Simulation summary

| formula | symmetry | expt. | functional | static dielectric constant |
|---|---|---|---|---|
| cubic Ca₄Al₆O₁₂S | #217 | - | r2SCAN | 7.1 |
| monoclinic Ba₂Bi₂O₅ | #14 | - | r2SCAN | 36.8 |
| monoclinic ScV₃O₉ | #15 | - | r2SCAN | 10.6 |
| orthorhombic barium cuprate | #63 | - | r2SCAN and HSE06 | 22.5 |
| tetragonal CALYO | #107 | CaYAlO4 (I4/mmm): static permittivity 18.9 (microwave dielectric ceramic) | r2SCAN | 23.8 |
| tetragonal MgZn₃Se₄ | #121 | - | r2SCAN | 8.7 |
| triclinic MgAl₂Te₃Se | #1 | - | r2SCAN and r2SCAN+rVV10 | 8.3 |
| cubic Y₃Fe₂Ga₃O₁₂ | #230 | - | r2SCAN+U and HSE06 | 14.1 |